Simulation summary

Crystal	Space group	Theory	Optical reflectivity R at 450 nm [%]	Optical reflectivity R at 550 nm [%]	Optical reflectivity R at 633 nm [%]	Optical reflectivity R at 650 nm [%]
Pt2NiIn	I4/mmm	r2SCAN	59	59	58	58
Zr3P	Pnma	r2SCAN	51	54	55	55
Yb₄As₂O	I4/mmm	r2SCAN	27	22	25	26
Mg4ZnIn4	I4/mmm	r2SCAN	88	88	86	86
Ni₁₂Sn₃As	P4/mmm	r2SCAN	50	63	69	70
ordered Zr₂.₅Ti₀.₅In₂	P4/mmm	r2SCAN	45	51	49	49
Zr₆RuSe₂	P6̄2m	r2SCAN	55	57	61	61
NbMo₂Cr	F4̄3m	r2SCAN	60	61	64	64
Pt₈In₂Bi	P4/mmm	r2SCAN	64	67	69	68
Y4AsP3	Cmmm	r2SCAN	34	35	37	37
SmMgTl	P-62m	r2SCAN	53	61	57	57
YPd₈Zn₂	C2/m	r2SCAN	55	58	59	59
Ca₂Pd₁₅Ag₂	R3̄m	r2SCAN	53	60	64	64
ZrNiIn	P6̄2m	r2SCAN	54	57	58	58
Ba₄YCu₃O₉	Pm3̄n	r2SCAN	12	8	6	6
Ta₂Cr₃Si	P6₃/mmc	r2SCAN	59	60	61	61
Ca₃Ag₆In₅	Immm	r2SCAN	60	67	65	66
CaNi₂As₂	I4/mmm	r2SCAN	37	51	49	48
Mg4Pd5Al	P4/mmm	r2SCAN	46	61	71	73
Hf₂Pt₉Ge	P4/mmm	r2SCAN	59	57	58	58
Ba2Ga3Al4Sn	P-4m2	r2SCAN	62	60	58	58
La2Rh4ZnP3	P-4m2	r2SCAN	44	46	50	50
NiGe	C2/m	r2SCAN	44	52	55	56
La2Rh3	Cmce	r2SCAN	55	56	57	57
Mg₂PdCuGe₂	Ibam	r2SCAN	29	52	66	68
Y₆Sb₃AsS₂	C2/m	r2SCAN+rVV10	35	31	32	32
TiMnRuGe	I4̄m2	r2SCAN	51	50	52	51
MnFeCo₂	P4/mmm	r2SCAN	54	53	54	55
Co4Ni	I4/m	r2SCAN	58	61	65	66
La₄Y₃	I4/mmm	r2SCAN	64	61	60	61
La₃Pd₂CuIn₃	P6̄2m	r2SCAN	48	57	55	55
Mg₅AgIn₄	P4/mmm	r2SCAN	79	84	85	85